Calculated properties

Calculations on gaseous Ni(EtCp) (name: (ethylcyclopentadienyl)nickel) with ωB97M-V//ωB97X-D3(BJ) (remark: a ground state's spin is unsure) yield an IP_ad of 6.67 eV.

With r²SCAN-D4//ωB97X-D3(BJ), we obtain for gaseous AsCl2(NHMe) (name: dichloro(methylamino)arsine) (remark: not checked against measurements; the ion is at best metastable) an IP_ad of 8.72 eV.

Calculations on gaseous As(iPr)Cl2 (name: dichloro(isopropyl)arsine) with CCSD(T)//ωB97X-D3(BJ) (remark: not checked against measurements) yield an IP_ad of 9.10 eV, an EA_ad of 1.38 eV and a vertical detachment energy (VDE) of the anion of 3.33 eV.

With ωB97M-V//ωB97X-D3(BJ), we obtain for gaseous GeCl(NMe3) (name: chloro(trimethylamine)germanium) (remark: not checked against measurements) an IP_ad of 5.93 eV.

With ωB97M-V//ωB97X-D3(BJ), we obtain for gaseous ScCl(SH) (name: chloro(sulfanyl)scandium) (remark: not checked against measurements) an IP_ad of 6.95 eV.

Calculations on gaseous Ni(CO)2(N2) (name: dicarbonyl(dinitrogen)nickel) with B2GP-PLYP-D3(BJ)//ωB97X-D3(BJ) (remark: not checked against measurements; the double hybrid and the other functionals disagree) yield an IP_ad of 9.26 eV.

With CCSD(T)//ωB97X-D3(BJ), we obtain for gaseous IrF(NH2) (name: amidofluoroiridium) (remark: not checked against measurements; a ground state's spin is unsure) an IP_ad of 9.15 eV, an electron affinity (vertical) of 1.59 eV and an EA_ad of 1.92 eV.

Calculations on gaseous SiBr3 (name: tribromosilyl radical) with ωB97M-V//ωB97X-D3(BJ) yield an IP_ad of 7.54 eV.

With PBE0-D3(BJ)//ωB97X-D3(BJ), we obtain for gaseous HBr (name: hydrogen bromide) (remark: not checked against measurements) an IP_ad of 11.49 eV.

Calculations on gaseous GaMeI2 (name: diiodo(methyl)gallium) with PBE0-D3(BJ)//ωB97X-D3(BJ) (remark: not checked against measurements) yield an IP_ad of 8.84 eV and an EA_ad of 1.46 eV.

With ωB97M-V//ωB97X-D3(BJ), we obtain for gaseous Si(allyl)F2 (name: (allyl)difluorosilicon) (remark: not checked against measurements) an IP_ad of 7.36 eV.

Calculations on gaseous Mn(CO)4 (name: tetracarbonylmanganese) with B2GP-PLYP-D3(BJ)//ωB97X-D3(BJ) (remark: this method's mean absolute error is over its lab check's limit; a ground state's spin is unsure; spin-contaminated) yield an IP_ad of 7.74 eV.

Calculations on gaseous CHFI (name: fluoroiodomethyl radical) with ωB97M-V//ωB97X-D3(BJ) yield an IP_ad of 8.07 eV.

Calculations on gaseous (CH3)2SiNSi(CH3)3 with ωB97M-V//ωB97X-D3(BJ) (remark: not checked against measurements) yield an IP_ad of 7.75 eV.

Calculations on gaseous SeHEt (name: ethylhydridoselenium) with ωB97M-V//ωB97X-D3(BJ) (remark: not checked against measurements) yield an IP_ad of 8.74 eV.

Calculations on gaseous Zr(vinyl)(OMe)2 (name: dimethoxo(vinyl)zirconium) with ωB97M-V//ωB97X-D3(BJ) (remark: not checked against measurements) yield an IP_ad of 5.73 eV.

With B2GP-PLYP-D3(BJ)//ωB97X-D3(BJ), we obtain for gaseous OsI4 (name: osmium tetraiodide) (remark: not checked against measurements; the ion may have a lower form) an IP_ad of 7.77 eV.

Calculations on gaseous LaI3 (name: lanthanum triiodide) with ωB97M-V//ωB97X-D3(BJ) (remark: not checked against measurements) yield an adiabatic ionization energy (rearranged cation) of 8.69 eV and an EA_ad of 1.84 eV.

Calculations on gaseous ZrF2Cl (name: chlorodifluorozirconium) with ωB97M-V//ωB97X-D3(BJ) (remark: not checked against measurements) yield an IP_ad of 7.91 eV, an electron affinity (vertical) of 1.08 eV, an EA_ad of 1.15 eV and a vertical detachment energy (VDE) of the anion of 1.21 eV.

With ωB97M-V//ωB97X-D3(BJ), we obtain for gaseous HfCp (name: (cyclopentadienyl)hafnium) (remark: not checked against measurements; a ground state's spin is unsure; spin-contaminated) an IP_ad of 5.97 eV.

Calculations on gaseous Ir(C2H4)2 (name: bis(ethylene)iridium) with ωB97M-V//ωB97X-D3(BJ) (remark: not checked against measurements; a ground state's spin is unsure; the ion may have a lower form) yield an IP_ad of 7.59 eV.

Calculations on gaseous MgClI (name: chloroiodomagnesium) with r²SCAN-D4//ωB97X-D3(BJ) (remark: not checked against measurements) yield an IP_ad of 9.58 eV, an electron affinity (vertical) of 0.55 eV, an EA_ad of 1.28 eV and a vertical detachment energy (VDE) of the anion of 1.97 eV.

With r²SCAN-D4//ωB97X-D3(BJ), we obtain for gaseous CH2=NH (name: methanimine) an IP_ad of 9.61 eV.

Calculations on gaseous OsCp (name: (cyclopentadienyl)osmium) with ωB97M-V//ωB97X-D3(BJ) (remark: not checked against measurements; a structure keeps a stray imaginary mode) yield an IP_ad of 6.03 eV and an electron affinity (vertical) of 0.67 eV.

Calculations on gaseous NiO2 (name: nickel dioxide) with B2GP-PLYP-D3(BJ)//ωB97X-D3(BJ) (remark: this method's mean absolute error is over its lab check's limit; a ground state's spin is unsure) yield an IP_ad of 10.15 eV.

Calculations on gaseous CH3C(O)CHCCF3 with ωB97M-V//ωB97X-D3(BJ) (remark: not checked against measurements) yield an IP_ad (cation is a complex of weakly interacting fragments) of 7.49 eV.

With ωB97M-V//ωB97X-D3(BJ), we obtain for gaseous AlF2(PMe3) (name: difluoro(trimethylphosphine)aluminium) (remark: not checked against measurements) an IP_ad of 5.49 eV.

Calculations on gaseous SnCl4(PH3) (name: tetrachloro(phosphine)tin) with B2GP-PLYP-D3(BJ)//ωB97X-D3(BJ) (remark: not checked against measurements; DFT may falsely share the charge between the ion's pieces) yield an IP_ad (cation is a complex of weakly interacting fragments) of 9.19 eV.

With ωB97M-V//ωB97X-D3(BJ), we obtain for gaseous iPr (name: isopropyl radical) an IP_ad of 7.24 eV.

With PBE0-D3(BJ)//ωB97X-D3(BJ), we obtain for gaseous Re(OH)3 (name: trihydroxorhenium) (remark: not checked against measurements; a ground state's spin is unsure) an IP_ad of 7.39 eV.

With ωB97M-V//ωB97X-D3(BJ), we obtain for gaseous V(CF3)Cl2 (name: dichloro(trifluoromethyl)vanadium) (remark: not checked against measurements) an adiabatic ionization energy (rearranged cation) of 8.11 eV.

With ωB97M-V//ωB97X-D3(BJ), we obtain for gaseous SiBr2I (name: dibromoiodosilyl radical) an IP_ad of 7.42 eV.